DFT results

AlTeI (P21/c)
functional: r2SCAN
net moment: 0.00 μB per atom

As2Se5 (No. 43)
functional: r2SCAN+rVV10, harmonic
lowest optical phonon at Γ (negative if imaginary) by r2SCAN: 27 cm⁻¹
highest phonon at Γ without the LO shift by r2SCAN: 299 cm⁻¹
lowest phonon among the waves that double the cell (negative if imaginary) by r2SCAN: 4 cm⁻¹
most imaginary phonon (negative, or 0 if there is none) by r2SCAN: -9 cm⁻¹
top of the phonon spectrum by r2SCAN: 301 cm⁻¹